Calculations on CoPd₆Cu (C2/m) with DFT-r2SCAN yield a cobalt site moment of 2.38 Bohr magnetons.
With DFT-r2SCAN, we obtain for Sr₂FeScAsO₃ (P4/nmm) an As 4p PDOS per atom integrated over occupied states of 4.4, a barycentre of the filled part of the As 4p band referenced to the valence band edge Ev of -3.18 eV, an O 2p PDOS per atom integrated over occupied states of 5.2 and a barycentre of the filled part of the O 2p band referenced to the valence band edge Ev of -3.82 eV.
Calculations on Fe₅Rh₄Pd (P4/mmm) with DFT-r2SCAN yield a Fe-3d N(EF) per eV per Fe atom of 1.35, a Rh-4d N(EF) per eV per Rh atom of 0.27 and a Pd-4d N(EF) per eV per Pd atom of 0.35.
With DFT-r2SCAN, we obtain for CaNi2SiP (I4mm) an E_f of -0.81 eV per atom.
Calculations on Pd₆Ag₅Bi (Immm) with DFT-r2SCAN yield an ε2^inter(3 eV) of 9.1 and an ε2^inter(5 eV) of 5.0.
With DFT-r2SCAN, we obtain for CaRu₂C₂ (I4/mmm) an E_f of 0.08 eV per atom.
With r²SCAN+rVV10, we obtain for Cs₃Ca₂USe₆ (C2/m) a barycentre of the filled part of the Se 4p band referenced to the valence band edge Ev of -1.32 eV.
Calculations on LaAgAl (P-62m) with DFT-r2SCAN yield an unscreened free-carrier plasma energy ħω_p of 2.45 eV, a smallest eigenvalue of the unscreened plasma frequency tensor of 2.03 eV, an energy of the lowest-lying plasmon of 12.52 eV, a quasi-static Q_LSPR (−ε1/ε2) at 633 nm of 0.12, a solar absorptance of an opaque sample of 40 % and a daylight transmittance of a 10 nm film of 22 %.